First-principles data

Σ3 [1-10] asymmetric tilt grain boundary with boundary planes (552) and (112) in bcc Mo | GGA-PBEsol (remark: the same calculation in r2SCAN missed its lab check) | GBE (grain boundary energy) 1.894 J/m²
Σ59 (553)[1-10] symmetric tilt grain boundary in fluorite CoSi2 | GGA-PBEsol (remark: not checked against measurements; may include another fault beside the boundary; a lower structure may exist; may depend on the cell's size) | GBE (grain boundary energy) 1.154 J/m²